According to DFT (LDA), rocksalt KF (remark: of the electrons alone, at long wavelengths) has a refractive index n of 1.45 and a n_max − n_min of 0.000. Experimentally, it has a refractive index of 1.344 (cubic, at 5000 nm). According to r2SCAN+U+rVV10 with independent particles and HSE06's gap, at 589 nm, CdCl2-type NiI2 [R-3m] (cell and atomic positions from r²SCAN+U+rVV10) has a refractive index n of 2.59 and a n_max − n_min of 0.118. According to PBE0, defect stannite HgIn2Te4 (remark: of the electrons alone, at long wavelengths) has a refractive index n of 2.93 and a n_max − n_min of 0.00529. According to DFT-PBEsol, scheelite CaWO4 (structure from r2SCAN relaxation) (remark: on the structure from r²SCAN, of the electrons alone, at long wavelengths) has a refractive index n of 1.97 and a n_max − n_min of 0.0160. In experiments on it, the refractive index is 1.92 (scheelite, at 589 nm, mean index) and the size of the birefringence is 0.016 (scheelite, single crystal, at 589 nm).